DFT-r2SCAN predicts that Y2Rh2Sn in C2/c has a Sn 5p PDOS per atom integrated over occupied states of 2.9 and a Sn 5p-band center vs. E$_F$ (occupied states) of -3.15 eV.
r2SCAN+rVV10 predicts that C$_7$H$_4$CuN$_4$O$_3$ in P-1 has a Cu 3d PDOS per atom integrated over occupied states of 9.2, a band center ε_3d − E$_{VBM}$ of occupied Cu states of -3.02 eV, a C 2p PDOS per atom integrated over occupied states of 2.5, a band center ε_2p − E$_{VBM}$ of occupied C states of -5.90 eV, an O 2p PDOS per atom integrated over occupied states of 4.9 and a band center ε_2p − E$_{VBM}$ of occupied O states of -5.13 eV.
r2SCAN+U predicts that BaAlCr$_2$O$_8$ in P1 has an O 2p PDOS per atom integrated over occupied states of 4.8 and a band center ε_2p − E$_{VBM}$ of occupied O states of -4.54 eV.
DFT-r2SCAN gives ScMgRh$_4$In$_2$ in P4/mmm a Sc 3d PDOS per atom integrated over occupied states of 1.7, a Sc 3d-band center vs. E$_F$ (occupied states) of -2.49 eV, a Rh 4d PDOS per atom integrated over occupied states of 8.5, a Rh 4d-band center vs. E$_F$ (occupied states) of -2.21 eV, an In 5s PDOS per atom integrated over occupied states of 1.2 and an In 5s-band center vs. E$_F$ (occupied states) of -6.39 eV.